First-principles data

We ran PBEsol on zinc-blende gallium antimonide [F$\bar{4}$3m, No. 216] and found that its atomic volume is 28.5 Å3/atom.